Computed values

Calculations on Pd4Ga3Si (R3) with PBE yield a theoretical band gap of 0.00 eV.
With LDA, we obtain for CdCo3O4 (P-4m2) (remark: not the ground state) a net magnetic moment of 1.06 μB/atom.